ClF₂ (P1) / r²SCAN+rVV10 / mean atomic volume: 17.8 Å^3/atom
LiYSiO₄ (I-4) / r2SCAN / mean atomic volume: 10.9 Å^3/atom
Sr₃Co₂O₆ (Imm2) / r²SCAN linear response, Monte Carlo / AFM transition temperature T_N from linear-response Jij: 352 K
FeF3·2H2O (C2/m) / r²SCAN+U+rVV10 / largest local moment: 4.06 Bohr magnetons / magnetisation μ0M: 0.00 T / FM stabilisation energy against the most favourable competing order: -65 meV per magnetic atom